Simulation summary

NaTl-type LiCd was studied in r2SCAN (remark: without LO-TO splitting), where its top optical phonon equals 330 cm⁻¹.